Calculated properties

r2SCAN+rVV10 gives the reaction O-H* + MoO2Cl2 → O-MoO2Cl* + HCl at a full inhibitor layer of octylphosphonic acid (bound by OctPO3H2 + OH* → PC8H18O3* + H2O; 4.1 per nm²), less one molecule per cell, on amorphous SiO$_2$ film surface with an areal OH density of 4.1/nm² (1.45 nm² cell) (remark: one patch of a glass that a learned potential made; the reference layer relaxed to a lower form; the slab has a lower form) a QTAIM charge of the reacting O atom at the transition state of -1.45 e, a QTAIM charge of the reacting H atom at the transition state of 0.53 e, a QTAIM charge of the reacting Mo atom at the transition state of 2.63 e and a QTAIM charge of the reacting Cl atom at the transition state of -0.58 e.